{"formula": "tetragonal Cu₃SrO₄", "sg": "P4/mmm, No. 123", "xc": "r²SCAN", "calculated bandgap [eV]": 0.00}
{"formula": "TiO2-II", "sg": "Pbcn", "case": "+3.6% shear strain between [001] and [100]", "xc": "HSE06", "calculated min. direct gap [eV]": 4.244, "measured": "unstrained TiO2 (anatase, I41/amd): smallest direct gap = 3.5 eV"}
{"formula": "tetragonal Ga₂At₃", "sg": "I4₁/amd, No. 141", "case": "under biaxial strain of +1.5% in the (110) plane", "xc": "PBEsol", "remark": "doubtful", "D(E) averaged from about 0.2 eV below to about 0.2 eV above E_F [states/eV per atom]": 0.131}
{"formula": "monoclinic Be₂Si₂P₃Sb", "sg": "C2, No. 5", "xc": "PET-OMat-S (machine-learned potential)", "cell volume per atom [Å^3/atom]": 18.6}
{"formula": "monoclinic Ga₄In₂AuAgLa₂", "sg": "C2, No. 5", "case": "under biaxial strain of -1.6% in the (001) plane", "xc": "vdW-DF-C09", "D(E) averaged from about 0.2 eV below to about 0.2 eV above E_F [states/eV per atom]": 0.321}
{"formula": "orthorhombic Ta₂AlLuO₈", "sg": "Imm2, No. 44", "case": "at the lattice parameters of ScAlTa₂O₈", "xc": "MS1", "calculated min. direct gap [eV]": 3.161}
{"formula": "rhombohedral Cu₂AuBa₂", "sg": "R-3m, No. 166", "xc": "PBEsol", "heat of formation [eV atom⁻¹]": -0.16}
{"formula": "cubic TaLaBa₂O₆", "sg": "Fm-3m, No. 225", "xc": "r²SCAN", "lowest optical phonon frequency at Γ (imaginary shown as negative) [cm-1]": -140.8}